DFT-HSE06 run on Mg2CuGaSe4 (I-42m), +1.6% uniaxial strain along [110] finished: calculated band gap = 2.18 eV
DFT-HSE06 run on MgCdZn2S4 (P-42m), -2% biaxial strain in the (001) plane finished: calculated minimum direct band gap = 3.148 eV, E_strained − E_unstrained = 4.074 meV per atom, mean in-plane normal stress in the tension-positive convention = -1.517 GPa
PET-OMat-S (machine-learned potential) run on WCo3Al2 (P4/mmm) finished: wavenumber of the lowest-lying optical phonon at the Brillouin zone centre (negative if imaginary) = 122.5 cm⁻¹
DFT-PBEsol run on MnFeInGa (Pmmm), -1% biaxial strain in the (010) plane (remark: without LO-TO splitting) finished: maximum zone-center phonon frequency (no LO-TO splitting) = 252 cm⁻¹
PET-OMAD-S (machine-learned potential) run on Li2SrGeSe2S2 (Fmm2) finished: shear modulus (VRH average) = 20.36 GPa, modulus of elasticity (Hill average) = 51.68 GPa, ν_VRH = 0.269, vL (polycrystal) = 4.133 km/s, transverse wave speed cT in a polycrystalline solid = 2.322 km/s, Debye temperature derived from elastic moduli = 275.5 K
DFT-HSE06 run on HfNbFe (Imma) finished: formation energy per atom = 0.30 eV per atom
HSEsol run on Ca2SF2 (P-3m1), +4.5% shear strain between [0001] and [1-100] (remark: without LO-TO splitting) finished: maximum zone-center phonon frequency (no LO-TO splitting) = 340 cm⁻¹
DFT-PBEsol run on Rb2KTlI4 (P2/m) finished: K0 = 13 GPa
DFT-PBEsol run on SrCu2GeS2Se2 (C2) finished: calculated minimum direct band gap = 0.778 eV
DFT-r2SCAN run on In2TlAl2Sb5 (Imm2), at 1.5 GPa finished: volume per atom = 32.1 Å³ per atom
BLYP run on Sc2Sb (P4/nmm) finished: calculated band gap = 0.00 eV
DFT (LDA) run on CuZnScSe3 (Cm) finished: formation energy per atom = -0.83 eV per atom
DFT-HSE06 run on La2ZrTaGe2 (Immm) finished: D(E) averaged from about 0.2 eV below to about 0.2 eV above EF = 0.741 states/eV per atom, shear modulus (VRH average) = 33.44 GPa, modulus of elasticity (Hill average) = 84.26 GPa, ν_VRH = 0.260, vL (polycrystal) = 3.629 km/s, transverse wave speed cT in a polycrystalline solid = 2.067 km/s
WC run on manganese disilicide (P4/mmm) finished: formation energy per atom = -0.41 eV per atom
DFT-HSE06 run on Hg2Zn3S2Te3 (R3m), +1.5% shear strain between [1-100] and [11-20] finished: calculated minimum direct band gap = 0.184 eV, E_strained − E_unstrained = 0.508 meV per atom, τ = 0.368 GPa
DFT (LDA) run on ZrTiGe2O8 (Immm) finished: calculated band gap = 1.44 eV
DFT-HSE06 run on tetragonal strontium titanium oxide, +1.2% shear strain between [110] and [001] finished: mean nearest-neighbour distance = 2.091 Å, shortest bond length from Ti to its first coordination sphere = 1.948 Å, largest Ti–ligand distance in the first coordination shell = 1.950 Å
HSE12 run on LaYO2H2 (P-4m2), 2 + 2 superlattice finished: calculated band gap = 4.82 eV
LDA+SOC run on MgCrO2 (P4/mmm) (remark: not the ground state) finished: D(E) averaged from about 0.2 eV below to about 0.2 eV above EF = 0.319 states/eV per atom, largest on-site spin moment = 3.302 Bohr magnetons, largest magnitude of the atomic orbital moment μL = 0.032 Bohr magnetons
DFT-HSE06 run on Cd2Br3Cl3 (C2), at 1.5 GPa finished: calculated minimum direct band gap = 3.743 eV
r2SCAN+SOC run on Fr2PdH6 (Fm-3m) finished: formation energy per atom = -0.26 eV per atom
DFT-HSE06 run on rocksaline MgMoN2, +1% uniaxial strain along [0001] finished: calculated band gap = 1.32 eV
DFT-r2SCAN run on magnesium hexafluorostannate (Fm-3m) (remark: without LO-TO splitting) finished: maximum zone-center phonon frequency (no LO-TO splitting) = 661 cm⁻¹
DFT-r2SCAN run on Sr4GeSeI2 (P2/m) finished: ⟨d⟩ from the Se site to its 6 NNs = 3.164 Å
DFT-HSE06 run on NbVB2 (Pmc21) finished: formation energy per atom = -0.91 eV per atom
AM05 run on SnHf4O9 (C2) (remark: doubtful: it includes the strain energy of another functional's geometry) finished: formation energy per atom = -3.06 eV per atom
DFT-HSE06 run on Hf5Ta3V4 (I4mm) finished: D(E) averaged from about 0.4 eV below to about 0.4 eV above EF = 0.888 states/eV per atom, mixing enthalpy with respect to P4/nmm Ta2V and P4/nmm Hf2V = 62.78 meV per atom
DFT (LDA) run on CdI2-type VI2 (P-3m1) finished: total magnetic moment per atom = 1.00 μ_B/atom
DFT (LDA) run on MgSc2SnN4 (I-42m) finished: formation energy per atom = -1.44 eV per atom
DFT-HSE06 run on TlSbTeO6 (P312), -2% biaxial strain in the (0001) plane finished: calculated minimum direct band gap = 3.548 eV
r2SCAN+SOC run on ZrVW2N2 (Amm2) finished: calculated band gap = 0.00 eV
r2SCAN+D4 run on wurtzite zinc(II) oxide (P63mc) finished: calculated band gap = 1.23 eV; vs measured: band gap 3.35 eV (wurtzite, 300 K, direct)